Computed values

Crystal, Case, Functional, Remark, Isotropic ¹¹⁵In hyperfine coupling a [MHz], Axial ¹¹⁵In hyperfine coupling b (A∥ = a + 2b) [MHz]
bixbyite In2O3, "complex of a silicon atom occupying an indium lattice site and a zinc atom occupying an indium lattice site, charge +1, spin 1/2, on the In site with 6 O at a mean 2.19 Å and the In site with 6 O at a mean 2.19 Å, about C1 symmetry, nucleus: In with 6 O at 2.14 to 2.41 Å, 2.19 Å from the atom with the most spin", HSE06, "a lower, rearranged state exists; the isotropic part lacks core polarization", -87.8, 1.07
InP, "complex of a carbon atom occupying a phosphorus lattice site and a phosphorus vacancy defect, charge +1, spin 1/2, about Cs symmetry, nucleus: In with 4 P at 2.55 to 2.60 Å, 8.4 Å from the atom with the most spin, mean of 2 alike", PBEsol on HSE06 geometries, "this charge is never the stable one; rough, as it's sensitive to the k-mesh; the isotropic part lacks core polarization", 39.2, 1.65